ordered Mg₂.₈₁₂₅Cd₀.₁₈₇₅N₂ (R3) was studied in r2SCANh, where its calculated band gap equals 2.46 eV.
The (311) facet of C15 ErPt₂ was studied in r²SCAN, where its work function equals 3.97 eV.